Simulation summary

* monoclinic Na<sub>2</sub>ThGeSe<sub>4</sub> [P2/m]: hybrid DFT (HSE06) calculated minimum direct band gap 2.16 eV, calculated SOC-corrected band gap 1.85 eV, calculated SOC-corrected minimum direct gap 2.16 eV
* monoclinic barium strontium oxide BaSr<sub>4</sub>O<sub>5</sub> [C2/m]: hybrid DFT (HSE06) calculated minimum direct band gap 4.45 eV, calculated SOC-corrected band gap 4.36 eV
* orthorhombic barium indium arsenide Ba<sub>3</sub>InAs<sub>3</sub> [Cmce]: hybrid DFT (HSE06) calculated minimum direct band gap 1.09 eV, calculated SOC-corrected band gap 1.04 eV
* monoclinic Cs<sub>2</sub>NiP<sub>2</sub>S<sub>6</sub> [P2<sub>1</sub>/c]: hybrid DFT (HSE06) calculated minimum direct band gap 3.07 eV
* monoclinic cesium cadmium scandium selenide CsCdScSe<sub>3</sub> [P2<sub>1</sub>/m]: hybrid DFT (HSE06) calculated minimum direct band gap 2.68 eV, calculated SOC-corrected band gap 2.56 eV, calculated SOC-corrected minimum direct gap 2.56 eV
* C8H9CuN5O3S [P-1]: hybrid DFT (HSE06) calculated minimum direct band gap 2.37 eV
* rhombohedral Cd<sub>2</sub>ScSbO<sub>6</sub> [R3]: hybrid DFT (HSE06) calculated minimum direct band gap 3.64 eV, calculated SOC-corrected band gap 3.63 eV, calculated SOC-corrected minimum direct gap 3.63 eV
* RbTl(BF4)2 [R-3m]: hybrid DFT (HSE06) calculated minimum direct band gap 7.63 eV, calculated SOC-corrected band gap 6.80 eV, calculated SOC-corrected minimum direct gap 7.32 eV
* C13H8Cl2N6O2 [P-1]: r²SCAN+rVV10 calculated minimum direct band gap 1.95 eV
* monoclinic C<sub>16</sub>H<sub>14</sub>N<sub>4</sub> [P2<sub>1</sub>/c]: r²SCAN+rVV10 calculated minimum direct band gap 1.77 eV
* monoclinic vanadium(III) fluoride (VF<sub>3</sub>) [C2/c]: hybrid DFT (HSE06) calculated minimum direct band gap 2.90 eV
* tetragonal Ba<sub>2</sub>Ca<sub>2</sub>P<sub>2</sub>O [I4/mmm]: GW (G₀W₀@r²SCAN) calculated minimum direct band gap 1.49 eV, QP weight at the VBM 0.74, quasiparticle weight at the conduction band minimum 0.78, calculated SOC-corrected band gap 1.45 eV, calculated SOC-corrected minimum direct gap 1.45 eV